Sc5Si3 in P6_3/mcm, point defect Nb_Sc (8-fold site), substitution level 1/30; DFT-PBEsol; mean density of states in a window of roughly ±0.4 eV centred on EF 0.715 states/eV per atom
Y2ScN3(010) surface in Immm, 7.1 Å slab; DFT-HSE06; electron affinity (EA) 2.50 eV
Y4Cd2MgZnAs4O4 in I-42m; DFT-PBEsol; aggregate compressional wave velocity VP 4.573 km s⁻¹; S-wave velocity of the polycrystalline material 2.463 km s⁻¹; θD from elastic constants 313.3 K
RbBC4N4 in I41/a; DFT-HSE06; theoretical widest band gap in the vicinity of the Fermi level 7.918 eV; theoretical HOMO-LUMO gap 7.918 eV
Sc2GaTe in Cmcm; PET-OMat-S (machine-learned potential); cell volume per atom 22.7 A^3/atom
FePd2O6, neutral point defect V_Fe in a sheet, 36-atom supercell; DFT-HSE06 (remark: doubtful); electron affinity (EA) 7.31 eV
TaVWSi6 in Fmm2; r2SCAN+SOC (remark: doubtful: it includes the strain energy of another functional's geometry); formation energy -0.34 eV per atom
Bi2Te3-type In2Te3 in R-3m, sheet, 1 layer; r2SCAN+D3(BJ); cleaving energy 0.35 J m-2
MgPbSe2 in C2/m; WC; theoretical lowest direct band-gap energy E_dir 1.165 eV
CuInS2 in R3m, neutral S vacancy (next to 3 Cu and 1 In), 28-atom cell, from the pure elements; DFT-r2SCAN; E_form 1.24 eV
NaLi2LaP2 in P-3m1; PET-OMat-S+D3(BJ) (machine-learned potential); bulk elastic modulus 58 GPa
tetraarsenic triselenide in R-3m, point defect Ge_As (3-fold site), substitution level 1/16; r2SCAN+D3(BJ); unit-cell parameter a 3.754 Å; cell parameter along the c axis 39.14 Å; ⟨dNN⟩ (dopant site, 3-fold coordination) 2.520 Å; relative change in volume per atom -0.362 %
Fr4TeO5 in I4; DFT-PBEsol; theoretical widest band gap in the vicinity of the Fermi level 1.480 eV; theoretical HOMO-LUMO gap 1.480 eV
CsTlTe in P3m1; HISS+SOC; theoretical bandgap energy 1.79 eV
Ti4CO5 in C2/m; MACE-MPA-0 (machine-learned potential); bulk elastic modulus 145 GPa
TlMnVBr6 in P312, neutral H interstitial, 27-atom cell, from the pure elements; DFT (LDA) (remark: doubtful: it includes the strain energy of another functional's geometry); E_form 0.76 eV